Calculated properties

CoYGe2 (space group Cmcm) was studied in r2SCAN+SOC (remark: not checked against measurements), where its e-ph coupling constant equals 0.403, its transport electron-phonon coupling constant λtr along a equals 0.386, its transport electron-phonon coupling constant λtr along b equals 0.410, its λtr along the c axis equals 0.403 and its logarithmic average phonon frequency ω_log equals 14.8 meV.